Calculated properties

oxygen interstitial close to the amorphous Al2O3/amorphous SiO2 interface, 0.1 Å deep in the a-SiO2 layer measured from interface 2, with bonds to 1 Al and 1 O when charged +1, and to 3 Al when charged -2 by TASK (remark: one site in one model; a metastable level in HSE06; the same calculation in HSE06 missed its lab check) -> 0/-1 CTL referenced to the VBM of amorphous Al2O3 0.61 eV, -1/-2 CTL referenced to the VBM of amorphous Al2O3 0.43 eV